Calculated properties

## monoclinic Pb2Sn2Se2TeS (Cm), uniaxial [010] strain of +1.6%
LMBJ results
calculated bandgap: 0.59 eV

## rhombohedral Mg3ZnSTe3 (R3m), at the lattice parameters of Cd3ZnSTe3
B1WC results
calculated bandgap: 2.14 eV